crystal; symmetry; case; method; remark; result
hydroxylated (-111) surface of monoclinic HfO2 with 2.3 terminal and 2.3 bridging OH groups per nm²; -; "O atom (bonded to C and Hf; one of 2 alike) of intact adsorbed Hf(OiPr)4, coverage 0.57 per nm²"; HSE06 ΔSCF on r2SCAN+rVV10 geometries; not checked against measurements; core-level O 1s binding-energy shift (relative to O bonded to C and Hf in gaseous Hf(OiPr)4) -0.77 eV
β-Ga2O3; C2/m; Fe on Ga's site, charge -1, spin 2, on the Ga site with 6 O at a mean 2.00 Å, about Cs symmetry, nucleus: Ga with 4 O at 1.80 to 1.88 Å, 3.28 Å from the atom with the most spin, mean of 2 alike; DFT-HSE06; "rough, as it's sensitive to the k-mesh; the isotropic part lacks core polarization"; "isotropic hyperfine parameter a(⁶⁹Ga) 2.19 MHz; ⁶⁹Ga anisotropic hyperfine parameter b (A∥ = a + 2b) 0.46 MHz"
α-cristobalite SiO2(101) with 4.9 single silanols per nm²; -; "reaction O-Nb(OEt)4* + H2O → O-Nb(OH)(OEt)3* + EtOH (co-reactant's ligand exchange; following O-H* + Nb(OEt)5 → O-Nb(OEt)4* + EtOH; the grafted Nb is bonded to one O and one OH of the surface), 1.63 nm² cell"; rev-vdW-DF2//r2SCAN+rVV10; "r2SCAN+rVV10 missed its lab check on barriers; the path ends above the lowest product, and the step's own rise may be far lower"; overall activation energy (maximum energy increase from any state to any later state, including desorption) 1.44 eV
4H-SiC; P63mc; N on C's site next to S on C's site, 4H polytype, charge 0, spin 1/2, on the hexagonal site of C and the quasi-cubic site of C, about Cs symmetry, nucleus: N with 4 Si at 1.82 to 2.03 Å, part of the defect, 5.2 Å from the atom with the most spin; r2SCAN on HSE06 geometries; probably depends on the cell's size; "¹⁴N NQCC -0.90 MHz; Voronoi spin population of the atom 0.003 electrons"
W vacancy near the amorphous HfO2/monolayer WS2 interface; -; 3.1 Å into the monolayer WS2 from interface 2, at a site bonded to 6 S; TASK; "one site in one model; one charge is only metastable; the carrier is trapped on other atoms nearby; not converged with the cell's size; the same calculation in HSE06 missed its lab check"; (-3/-4) charge transition level above the VBM of monolayer WS2 2.51 eV
a Ga dangling bond (backed by three N) with Si in place of the Ga near the interface of SiO2 on the polar faces of Al0.25Ga0.75N; -; 0.5 Å into the Al0.25Ga0.75N from interface 1, the metal face, (0001), of Al0.25Ga0.75N against SiO2; HISS; "one site in one model; shallow levels aren't counted; a nearby site is lower; a lower state of another sort isn't counted; the carrier is trapped on other atoms nearby"; "equilibrium trap charge state with the Fermi level at Ev of Al0.25Ga0.75N 2 e; favored charge state under n-type-limit conditions, EF = EC of Al0.25Ga0.75N -1 e"
Al3Nb; I4/mmm, #139; D022 structure, under a constant hydrostatic pressure of 4 GPa, in tension along [001], other stresses relaxed, stress and strain counted from the hydrostatic state; DFT-r2SCAN; -; lateral strain normal to both the tensile axis and [100] at 15% elongation -1.3 %
gas-phase oxygen transfer Rh(hfac)(CO) + N2O → RhO(hfac)(CO) + N2; -; hfac: hexafluoroacetylacetonate; transition-state theory with Eckart tunneling on ωB97M-V//ωB97X-D3(BJ); "this method missed its lab check on rates; needs a change of spin, so may be far slower; a far lower saddle may exist"; "base-10 logarithm of the high-pressure-limit probability of reaction per collision on the singlet potential energy surface at 100 °C -11.8; base-10 logarithm of the high-pressure-limit probability of reaction per collision on the singlet potential energy surface at 200 °C -10.1; base-10 logarithm of the high-pressure-limit probability of reaction per collision on the singlet potential energy surface at 300 °C -9.1; base-10 logarithm of the high-pressure-limit probability of reaction per collision on the singlet potential energy surface at 400 °C -8.3"
In-Ga-Zn oxide (amorphous, 5:1:6 metal atomic ratio); -; "Ga atom (bonded to 4 O; 3.86 Å from the defect) at interstitial H (charge +1; as a hydroxyl; nearest metals Zn at 2.4 Å, Ga at 2.5 Å, In at 2.7 Å, In at 2.7 Å and In at 3.0 Å)"; DFT-r2SCAN; "not checked against measurements; a learned potential made the glass; includes a lasting rearrangement of the glass; without the cell's charged background, about 0.2 eV higher per unit of positive charge; with the core hole its sign may differ"; "initial-state gallium 1s core-electron binding energy minus its mean value in the film without defects -0.21 eV; Ga 1s binding energy shift in the initial-state approximation, relative to the same atom without the defect 0.02 eV"
In-Ga-Zn oxide (amorphous, 2:1:3 metal atomic ratio); -; "In atom (with a share of the trapped electrons; neighbours O at 2.12, 2.37, 2.39, 2.40 and 2.50 Å; nearest metal Zn at 2.70 Å; 2.66 Å from the defect) at interstitial H (charge -1; as a hydroxyl; nearest metals Zn at 2.5 Å, Zn at 2.5 Å, In at 2.7 Å, Ga at 2.7 Å and Zn at 3.2 Å)"; HSE06 on r2SCAN geometries; "such values missed their lab check, which had only other elements; a learned potential made the glass; it may ionize in a larger cell; metals trap two of the electrons, and in HSE06 such forms are almost never as stable as charge +1"; "C_Q(¹¹⁵In) -244 MHz; EFG tensor asymmetry 0.38"
CHCNH* → CHCN* + H* on Co/Si-terminated CoSi2(110); -; -; harmonic transition-state theory on RPBE//rev-vdW-DF2; -; "log10 kf(200 °C) in s⁻¹ 3.3; log10 kf(300 °C) in s⁻¹ 5.0; log10 kf(400 °C) in s⁻¹ 6.2; log10 of the backward rate constant in site⁻¹ s⁻¹ at 300 °C and unit coverages 5.1"
Al–EtCp bond cleavage in Al(N(CH3)2)(EtCp)*, giving Al(N(CH3)2)* and EtCp*, on Al/Ru-terminated RuAl(110); -; -; harmonic transition-state theory on RPBE//rev-vdW-DF2; "an adsorbate's ring lies on the surface, and has nearly left its metal; the barrier may be far too high, as the top wasn't joined to the reactant; no saddle, as the path falls straight to the products"; "log10 kf(200 °C) in s⁻¹ 13.0; log10 kf(300 °C) in s⁻¹ 13.1; log10 kf(400 °C) in s⁻¹ 13.1"
AsGa; F-43m, #216; substitutional B on the Ga site at the As-core 30° Shockley partial, Burgers vector 1/6⟨112⟩, line along ⟨110⟩, glide plane (111), core structure: glide set, with its core atoms paired along the line, one defect per 16.0 Å of line; HSE06 on r2SCAN geometries; not checked against measurements; "lowest-formation-energy charge state in the dislocation core, EF at midgap 0.00 e; ground-state charge of the defect in bulk material away from the dislocation, EF at the middle of the band gap 0.00 e"
excess K atom in non-crystalline NbN; -; relaxed from the largest voids, mean over sites; DFT-r2SCAN; a learned potential made the glass; "Bader effective charge of K at its stable site, positive for electron loss 0.66 e; Bader volume of K at rest 14.1 Å³; magnetic moment of K at its equilibrium site 0 μB; distance from K to its nearest neighbor at rest 2.46 Å"
corundum (Al2O3); -; lanthanum-germanium pair (LaAl–GeAl), charge +2, spin 1/2, about C1 symmetry, nucleus: Al with 6 O at 1.78 to 2.24 Å, 2.24 Å from the atom with the most spin; PBEsol on HSE06 geometries; -; "²⁷Al nuclear quadrupole coupling constant (NQCC) -8.18 MHz; Voronoi spin population of the atom -0.002 electrons"
O added to a Si dangling bond backed by two C and one N, near the interface between nitrided SiO2 and the (11-20) face of 4H-SiC; -; 0.7 Å into the 4H-SiC from interface 2; DFT-r2SCAN; "one site in one model; one charge is only metastable; a lower structure may be missing; the passivant also bonds to other atoms; the same calculation in HSE06 missed its lab check"; trap energy ET − EV for the +1/0 transition, with EV of 4H-SiC -1.24 eV
amorphous Ga-Zn mixed oxide with a molar Ga-to-Zn ratio of 2:1; -; Ga atom (bonded to 4 O at 1.83 to 1.89 Å) (the higher in coupling of 2 such), defect-free, quenched sample 3; r2SCAN with semicore states; "such values missed their lab check; a learned potential made the glass"; ⁷¹Ga QCC (C_Q) -11.4 MHz
initially clean Mo(100) with 15.2 F atoms added per nm²; -; recoil ejection of F from the surface, kick along the outward normal to the F atom, which has 2 F-Mo bonds to the surface and is outermost, 0.79 nm² cell at 0 K; r2SCAN molecular dynamics; not checked against measurements; "estimated outward translational energy of the desorbed F atom after a recoil of 4.841 eV 0.03 eV; estimated outward translational energy of the desorbed F atom after a recoil of 5.107 eV 0.26 eV; estimated outward translational energy of the desorbed F atom after a recoil of 6.866 eV 2.01 eV"
cubic O3Y2; Ia-3, #206; vanadium atom occupying an yttrium lattice site, on the Y site with 6 O neighbours at a mean 2.28 Å, net spin 1 μB at charge +1 and 2 μB at charge 0; HSE06 + one-dimensional multiphonon theory; "a real capture probably passes through an excited state; the host also self-traps holes; from an extrapolated curve; such values missed their lab check badly, and real capture can be far faster"; "direct nonradiative multiphonon hole capture cross section at T = 300 K, initial charge state 0 1.1e-18 cm²; direct nonradiative multiphonon hole capture cross section at T = 150 K, initial charge state 0 4.1e-19 cm²; direct nonradiative multiphonon hole capture cross section at T = 450 K, initial charge state 0 4e-18 cm²; direct multiphonon hole capture coefficient at 300 K for the defect in charge state 0 7.3e-12 cm³/s; activation energy of the hole capture cross section near 300 K for charge state 0 0.07 eV"
Se-substitutional Al in freestanding ML InSe; -; -; rev-vdW-DF2; "the same atoms are lower as another defect; such values missed their lab check"; "(0/+1) charge transition level above the VBM 0.39 eV; (0/+1) charge transition level below the CBM 1.07 eV; (+1/0) charge transition level relative to the vacuum level -5.77 eV"
aniline adsorbed on bare Si(111), with adatoms and rest atoms (2×2); -; coverage 0.65 per nm², intact; ωB97M-V//r2SCAN+rVV10; the same calculation in r2SCAN+rVV10 missed its lab check; electronic adsorption energy ΔE_ads, exothermic negative -1.51 eV
diamond (C); -; substitutional vanadium impurity, charge +1, atom: C with 3 C at 1.54 Å and 1 V at 2.07 Å, 2.1 Å from the defect; PBEsol ΔSCF on r2SCAN geometries; "such values missed their lab check; one k-point can split like atoms by about 0.3 eV"; C 1s core-level shift relative to the perfect crystal -0.57 eV
Ru(0001) covered by a quarter monolayer of hcp-hollow O in a (2×2) structure; -; "gain peak (mostly the C-H stretch of CH bonded to two C and Ru; the higher in wavenumber of 2 such) in the infrared difference spectrum (after less before, reacting groups only, field normal to the surface, 20 cm-1 line width) of the step RuCp2 → Ru(C5H5)* + C5H5*, 1.0 nm² cell"; r2SCAN+rVV10; "not checked against measurements; the product may have lower forms"; gain in integrated IR intensity per cell, taken as that of one line of matching height 1.6 km/mol
Mn_4 cluster on the clean Ta-terminated θ-TaN(0001) surface; -; lowest flat-lying form; DFT-PBEsol; -; "minimum Mn–Mn distance within the cluster 2.31 Å; shortest interatomic distance to Ta in the surface 2.51 Å; Q_Bader of the cluster -0.50 e; sum of the Hirshfeld spin moments of the cluster atoms 0.4 μB; binding energy of the cluster to the surface, relative to the free cluster in the same frozen geometry (positive if bound) 11.64 eV"
the reaction SiH3Cl* → SiH2Cl* + H* on Ni/Si-terminated NiSi(111) precovered with 1.9 dmap per nm²; -; 1.54 nm² cell, dmap: 1-dimethylamino-2-propoxide; r2SCAN+rVV10//rev-vdW-DF2; "the same calculation in rev-vdW-DF2 missed its lab check on clean surfaces' barriers; the layer has a lower arrangement that the search missed; it binds differently on the clean surface; the clean surface's cell may differ in width; the clean surface's value is doubtful"; ΔΔE_TS (covered − clean, each vs. gas phase) -0.44 eV
T-phase (P4mm) BaTiO3 (001) layer between two grounded Pt (001) contacts; -; 17 cation planes thick, ending in TiO2, fcc Pt strained to fit the film, abrupt single-domain model, with Sn in place of all the outermost cations at its top interface, polarized toward the top interface; r2SCAN+rVV10; the same calculation in HSE06 missed its lab check; "electron Schottky barrier height with polarization pointing away from the interface 0.50 eV; φBn at the interface where P points from the film into the electrode 1.64 eV; depth of the valence-band maximum below the electrode Fermi level (P away from the interface) 1.75 eV; hole Schottky barrier height with polarization pointing toward the interface 0.61 eV"
GaSb; F-43m; interstitial Cu at the Ga core of the 90° Shockley partial, Burgers vector 1/6⟨112⟩, line along ⟨110⟩, glide plane (111), core structure: glide set, with the double-period reconstruction, one defect per 17.3 Å of line; DFT-r2SCAN; "this method missed its lab check in Si; includes the potential of a charged line, which depends on the cell"; "binding energy to the dislocation (positive = attractive) at a Fermi level 0.07 eV above the VBM 0.74 eV; binding energy to the dislocation (positive = attractive) at a Fermi level 0.37 eV above the VBM 0.74 eV"
β-Si3N4(0001) (NH2: 6.0 nm⁻², NH: 6.0 nm⁻²); -; "band of the Si-N stretch of NH2 bonded to Si (mixed with the motion of the slab's own bonds; rock of NH2 bonded to Si; 5 modes per cell) at the reacting site after the step N-H* + HfI4 → N-HfI3* + HI, 1.5 nm² cell"; DFT-PBEsol; the product may have lower forms; mean length of the bonds involved in the stretch 1.728 Å
wurtzite GaN; -; phosphorus-lithium pair (PN–LiGa), charge -1, spin 1/2, about C3v symmetry, nucleus: N with 3 Ga at 1.89 to 1.90 Å and 1 Li at 1.96 Å, 3.1 Å from the atom with the most spin, mean of 3 alike; PBEsol on HSE06 geometries; -; "¹⁴N isotropic hyperfine coupling constant 9.96 MHz; nitrogen-14 anisotropic hyperfine parameter (A∥ − a)/2 4.79 MHz; ¹⁴N NQCC -1.70 MHz; Voronoi spin population of the atom 0.099 electrons"
SiH3CH3 on Si-terminated C54 TiSi2(111) with 15.4 preadsorbed F atoms per nm²; -; 1.36 nm² cell; rev-vdW-DF2; "the surface itself rearranges; the layer rearranges into a lower form than its reference; the layer has a lower arrangement that the search missed; may include a further rebuilding of the surface"; "net QTAIM charge on the adsorbate 0.03 e; adsorption-induced work function shift Δφ -0.02 eV; highest unscaled harmonic adsorbate frequency ω_max 3040 1/cm"
ZnInGaO4; R3m; Fe on In's site, ordered model, charge +2, 3 unpaired electrons, no free-carrier scattering, 1e20 defects/cm³, 300 K, relaxation-time approximation; HSE06 (partly with r2SCAN force constants) + T-matrix and Boltzmann transport; "the same calculation in r2SCAN missed its lab check on dopants that give free carriers; the defect's scattering is probably a little low; leaves out scattering by the defect's spin or reorientation; the change in the bonds probably reaches beyond the atoms calculated; the real, disordered material conducts heat much less well"; phonon mean free path (MFP) at which cumulative κ reaches 50% of the total 210 nm
pristine (101) facet of anatase TiO2; -; "surface Ti atom (bonded to 5 O, and to O of the adsorbate; 0.7 Å below the adsorbate-free surface's top heavy atom) beside intact adsorbed SiMe3(OMe), coverage 0.86 per nm²"; r2SCAN+rVV10; -; "shortest Ti–O bond length 1.83 Å; longest Ti–O bond length 2.07 Å; distance from surface Ti to the bonded O atom of the adsorbate 2.27 Å"